{"compound": "a-SiO2 capped with 2.1 trimethylsiloxy and 2.1 OH groups per nm²", "system": "intact adsorbed HfI4, θ = 0.69 nm⁻²", "method": "r²SCAN on r²SCAN+rVV10 geometries", "remark": "one small patch, and a learned potential made the glass; the surface is metastable, as it has a lower form", "shift of the vacuum level by the adsorbate (relative to the adsorbate-free surface) [eV]": 0.81}
{"compound": "clean Ge(100)-p(2×2) surface with asymmetric dimers", "system": "intact adsorbed RuCp2, θ = 0.78 nm⁻²", "method": "r²SCAN on r²SCAN+rVV10 geometries", "remark": "partly dissociated, with a bond stretched by over 18%", "shift of the vacuum level by the adsorbate (relative to the adsorbate-free surface) [eV]": -1.08}
{"compound": "amorphous Si2N2O slab with 1.7 NH2/nm², 3.4 OH/nm² and 3.4 NH/nm² on its surface", "system": "intact adsorbed WF6, θ = 0.85 nm⁻²", "method": "r²SCAN on r²SCAN+rVV10 geometries", "remark": "one small patch, and a learned potential made the glass; the surface is metastable, as it has a lower form; a bond of the surface opens", "shift of the vacuum level by the adsorbate (relative to the adsorbate-free surface) [eV]": 1.12}
{"compound": "hydroxylated monoclinic ZrO2(-111) surface (4.5 bridging OH/nm²)", "system": "intact adsorbed H2S, θ = 0.75 nm⁻²", "method": "r²SCAN on r²SCAN+rVV10 geometries", "remark": "at best metastable, as a reacted form is lower", "shift of the vacuum level by the adsorbate (relative to the adsorbate-free surface) [eV]": -0.05}
{"compound": "bare m-HfO2(001) surface", "system": "intact adsorbed GaMe3, θ = 0.95 nm⁻²", "method": "r²SCAN on r²SCAN+rVV10 geometries", "remark": "the surface is metastable, as it has a lower form", "shift of the vacuum level by the adsorbate (relative to the adsorbate-free surface) [eV]": -0.28}
{"compound": "bare GaN (10-10) substrate", "system": "intact adsorbed BF3, θ = 1.01 nm⁻²", "method": "r²SCAN on r²SCAN+rVV10 geometries", "remark": "partly dissociated, with a bond stretched by over 18%", "shift of the vacuum level by the adsorbate (relative to the adsorbate-free surface) [eV]": 0.88}
{"compound": "bare GaAs (110) substrate", "system": "reacted Cl2 (split into Cl (on As) and Cl (on Ga)), θ = 0.74 nm⁻²", "method": "r²SCAN on r²SCAN+rVV10 geometries", "remark": "other products may be lower", "shift of the vacuum level by the adsorbate (relative to the adsorbate-free surface) [eV]": 0.44}